1. hexagonal titanium vanadium carbide (TiVC₂) in #194: r2SCAN D_calc 5.37 g/cm3, ΔE vs. competing phases 85 meV per atom, atomization energy per atom 6.85 eV/atom, DOS at E_F 0.48 per eV per atom
2. orthorhombic lithium aluminum tantalum nitride (LiAl₂TaN₄) in #31: r2SCAN D_calc 5.40 g/cm3, ΔE vs. competing phases 89 meV per atom, atomization energy per atom 5.85 eV/atom
3. orthorhombic Cu₃Li₂Na₃O₁₂Ti₄ in #63: r2SCAN+U D_calc 4.21 g/cm3, ΔE vs. competing phases 3 meV per atom
4. orthorhombic Cu₂₄OTe₁₆ in #25: r2SCAN D_calc 7.58 g/cm3, ΔE vs. competing phases 93 meV per atom, atomization energy per atom 3.26 eV/atom, DOS at E_F 0.44 per eV per atom
5. monoclinic nickel fluoride (Ni₂F₅) in #15: r2SCAN+U D_calc 4.52 g/cm3, ΔE vs. competing phases 69 meV per atom
6. trigonal strontium calcium tin nitride (SrCa₂Sn₃N₆) in #164: r2SCAN+rVV10 D_calc 6.28 g/cm3, ΔE vs. competing phases 24 meV per atom, atomization energy per atom 4.43 eV/atom
7. tetragonal CdHgLi₂S₄Tl₂ in #115: r2SCAN D_calc 6.16 g/cm3, ΔE vs. competing phases 59 meV per atom, atomization energy per atom 2.80 eV/atom
8. hexagonal magnesium aluminum oxide (Mg₃AlO₂) in #194: r2SCAN D_calc 2.94 g/cm3, ΔE vs. competing phases 128 meV per atom, atomization energy per atom 4.26 eV/atom, DOS at E_F 0.10 per eV per atom